Computed values

hexagonal Hf2CTe (No. 194) was studied in r2SCAN meta-GGA, where its density ρ equals 11.74 g/cm3, its cohesive energy E_c equals 6.59 eV per atom and its electronic DOS g(E_F) equals 0.18 per eV per atom. Within r²SCAN+rVV10, rhombohedral RbGeBr3 (No. 160) is found to have a density ρ of 3.93 g/cm3, a ΔE vs. competing phases of 20 meV per atom and a cohesive energy E_c of 3.04 eV per atom.